DFT results

Formula  Space group  Case  Functional  Remark  Result
Co8Fe3Ru3Ni2  Fmm2  -  SOGGA  -  density of states within about 0.4 eV of the Fermi level 1.471 states/eV per atom; spin polarisation near the Fermi level -6.08 %; largest spin moment on one atom 2.491 μB
Ga2Al3O8  C2/m  S substitutional on O (site 1 of 3), substitution level 1/16  HSE  doubtful: this method may have relaxed the cell to another structure than the given one  density of states within about 0.4 eV of the Fermi level 0.013 states/eV per atom